First-principles data

[PBEsol] ScIn2AlO6 [R3]: lattice constant a = 5.265 Å, lattice constant c = 13.96 Å, density = 5.910 g/cm³, mean distance to the nearest neighbour = 1.983 Å, shortest distance from Sc to its first shell of neighbours = 2.039 Å, longest distance from Sc to its first shell of neighbours = 2.190 Å
[r²SCAN] CdS [P6_3mc]: density = 4.711 g/cm³, mean distance to the nearest neighbour = 2.547 Å, lattice constant a = 4.162 Å, lattice constant c = 27.16 Å, mean distance from the Cd site to its 4 nearest neighbours = 2.548 Å; vs lab value: CdS (hexagonal, P63mc): density 4.82 g/cm³ (298 K)
[SCAN] CrSi [F-43m] (remark: doubtful: it includes the strain energy of another functional's geometry): formation energy = 1.0 eV per atom; vs lab value: CrSi (P213): formation enthalpy -12.7 kcal/mol, or -0.275 eV/atom (298 K)
[TPSS] Ag4CuInSn2 [Pm] (remark: doubtful: it includes the strain energy of another functional's geometry): formation energy = 0.0 eV per atom